Computed values

Formula & System & Method & Remark & Si 2p core-level shift relative to the same atom in the defect-free structure [eV] \\
\hline
SiO$_{2}$/Si(001) stack & Si atom (bonded to 1 O at 1.68 Å and 3 Si at 2.34 to 2.35 Å; 2.0 Å from the defect's centre; 0.7 Å into the Si from the interface) at a regular Si-Si bond with added H (charge +1; 0.1 Å into the Si from the interface) in a stack & r2SCAN ΔSCF on HSE06 geometries & atoms' shifts narrowly missed their lab check; one small model of the interface; the passivant doesn't stay bonded at the defect; the named bond stays whole, and another breaks; the frozen core made Si's shifts 12% too large in test molecules & 0.42 \\
4H-SiC(11$\bar{2}$0) with an overlayer of SiO$_{2}$ & Si atom (bonded to 4 C at 1.87 to 1.95 Å; 3.0 Å from the defect's centre; 3.8 Å into the 4H-SiC from the interface) at a Si vacancy (charge -1; spin moment 1 μB; 2.2 Å into the 4H-SiC from the interface) in a stack & r2SCAN ΔSCF on HSE06 geometries & atoms' shifts narrowly missed their lab check; one small model of the interface; the mean of any spin-split line; includes a wider rearrangement of the stack; atoms move off their sites; the frozen core made Si's shifts 12% too large in test molecules & -0.32 \\
a-SiO$_{2}$ on a-InGaZnO$_{4}$ (model 2) & Si atom (bonded to 3 O at 1.63 to 1.64 Å and 1 N at 1.70 Å; bonded to the added N; 5.7 Å into the amorphous SiO2 from the other interface) at an O vacancy with added NH (charge 0; 6.3 Å into the amorphous SiO2 from the interface) in a stack & HSE06 ΔSCF & atoms' shifts narrowly missed their lab check; one small model of the interface; the frozen core made Si's shifts 12% too large in test molecules & -0.40 \\